Calculated properties

At the r²SCAN level, WNbSi4 in Amm2 shows an energy of formation of -0.11 eV/atom.